DFT results

the gas-phase dissociative electron attachment e⁻ + AlH(SiMe3) → Al(SiMe3) + H⁻ was studied in ωB97M-V//ωB97X-D3(BJ) (remark: not checked against measurements), where its thermochemical threshold E_th(0 K) equals 1.46 eV. Within r2SCAN-D4//ωB97X-D3(BJ), the gas-phase dissociative electron attachment e⁻ + RhMe(CO)3 → Rh(CO)3 + CH3⁻ (remark: not checked against measurements) is found to have a thermochemical threshold E_th(0 K) of 2.34 eV. the gas-phase dissociative ionization e⁻ + GeMe3(NSi2H6) → GeMe2(NSi2H6) + CH3⁺ + 2 e⁻ was studied in PBE0-D3(BJ)//ωB97X-D3(BJ) (remark: not checked against measurements), where its thermochemical threshold E_th(0 K) equals 13.32 eV. Within r2SCAN-D4//ωB97X-D3(BJ), the gas-phase EI fragmentation CFI2 + e⁻ → [CI2]⁺ + F + 2e⁻ (remark: not checked against measurements) is found to have a thermochemical threshold E_th(0 K) of 12.42 eV.